Calculated properties

According to RPBE, interstitial N at the metastable form of the Σ5 (310)[001] symmetric tilt grain boundary in θ-CuAl2 (one segregated atom for every 0.91 nm² of boundary) (remark: not checked against measurements; a lower structure may exist) has a segregation energy from an interstitial site in bulk CuAl2 (negative if bound) (most stable site) of -0.41 eV.